First-principles data

Q: What does harmonic transition-state theory on optB88-vdW//rev-vdW-DF2 give for CHC(C)O(a) → CC(C)O(a) + H(a) on the Mo(111) facet (remark: the same calculation in rev-vdW-DF2 missed its lab check on barriers)?
A: The log10 of the forward rate constant in s⁻¹ (200 °C) is 0.6, the log10 of the forward rate constant in s⁻¹ (300 °C) is 2.8, the log10 of the forward rate constant in s⁻¹ (400 °C) is 4.3 and the log10 of the backward rate constant in s⁻¹ (300 °C, per site at unit coverages) is 5.1.

Q: What does harmonic transition-state theory on r2SCAN+rVV10//rev-vdW-DF2 give for CH2CHCHCHO(a) → CH2CHCHCO(a) + H(a) on the Ir(211) facet (remark: the same calculation in rev-vdW-DF2 missed its lab check on barriers)?
A: The log10 of the forward rate constant in s⁻¹ (200 °C) is 5.0, the log10 of the forward rate constant in s⁻¹ (300 °C) is 6.4, the log10 of the forward rate constant in s⁻¹ (400 °C) is 7.5 and the log10 of the backward rate constant in s⁻¹ (300 °C, per site at unit coverages) is 5.3.